We ran r2SCAN meta-GGA on PdPtS2 [Pmmm] and found that its calculated least direct gap is 0.25 eV and its calculated band gap with spin-orbit coupling is 0.16 eV. When tetragonal ZnBe₃O₄ [I-42m] is calculated with r2SCAN meta-GGA, the calculated least direct gap is 5.16 eV. When orthorhombic CsAuAs [Cmce] is calculated with r2SCAN+rVV10, the calculated least direct gap is 1.23 eV and the calculated band gap with spin-orbit coupling is 0.78 eV. We ran r2SCAN meta-GGA on Cu2HgSiSe2S2 [Fmm2] and found that its calculated least direct gap is 0.53 eV and its calculated band gap with spin-orbit coupling is 0.53 eV. We ran r2SCAN meta-GGA on triclinic SrWN₃ [P1] and found that its calculated least direct gap is 1.55 eV and its calculated band gap with spin-orbit coupling is 1.28 eV. When orthorhombic Sc₃VO₇ [C222₁] is calculated with r2SCAN meta-GGA, the calculated least direct gap is 1.93 eV. When MnF4 [I41/a] is calculated with r2SCAN+U, the calculated least direct gap is 2.63 eV. When tetragonal AgIn₃Sb₂Te₂ [P-4m2] is calculated with r2SCAN+rVV10, the calculated least direct gap is 0.10 eV and the calculated band gap with spin-orbit coupling is 0.00 eV. We ran r2SCAN meta-GGA on tetragonal NaAgF₄ [I4/mcm] and found that its calculated least direct gap is 1.89 eV. We ran r2SCAN+rVV10 on rhombohedral TlNdTe₂ [R-3m] (remark: 4f levels left out) and found that its calculated least direct gap is 1.49 eV, its calculated band gap with spin-orbit coupling is 0.60 eV and its calculated least direct gap with spin-orbit coupling is 1.32 eV. We ran r2SCAN meta-GGA on orthorhombic Ag₂ZnScF₇ [Imm2] and found that its calculated least direct gap is 2.47 eV. We ran r2SCAN+rVV10 on Cr2Ta2O11 [R-3m] and found that its calculated least direct gap is 2.21 eV and its calculated band gap with spin-orbit coupling is 2.14 eV. We ran r2SCAN+U on monoclinic Sr₄CrMoO₈ [C2/m] and found that its calculated least direct gap is 1.40 eV. When orthorhombic TlPbPSe₄ [Pna2₁] is calculated with r2SCAN+rVV10, the calculated least direct gap is 1.42 eV and the calculated band gap with spin-orbit coupling is 1.28 eV. When rhombohedral KPrTe₂ [R-3m] is calculated with r2SCAN+rVV10 (remark: 4f levels left out), the calculated least direct gap is 2.23 eV, the calculated band gap with spin-orbit coupling is 1.22 eV and the calculated least direct gap with spin-orbit coupling is 2.02 eV. We ran r2SCAN meta-GGA on CeScS3 [Pnma] and found that its calculated least direct gap is 0.94 eV.